DFT results

Crystal & Space group & Method & Remark & Mixing energy relative to Sr2TlInBr6 and Sr2TlInCl6 in the R3 structure [meV atom⁻¹] \\
\hline
Sr2TlInBr2Cl4 & P1 & LDA & doubtful: it includes the strain energy of another functional's geometry & 0.200 \\